{"formula": "beryllium aluminum fluoride BeAlF5", "sg": "C2/c, #15", "xc": "DFT (r2SCAN)", "volume [Å³ per atom]": 10.7}
{"formula": "AuInO2", "sg": "R-3m", "xc": "DFT (r2SCAN)", "volume [Å³ per atom]": 14.8}